compound & symmetry & functional & remark & ΔH$_{mix}$ relative to NiAl (Pm$\bar{3}$m) and AgAl (Pm$\bar{3}$m) [meV atom⁻¹] \\
\hline
NiAg$_{7}$Al$_{8}$ & #221 & r2SCAN+rVV10 & doubtful: the cell and its end members may not have kept one structure & 5.672 \\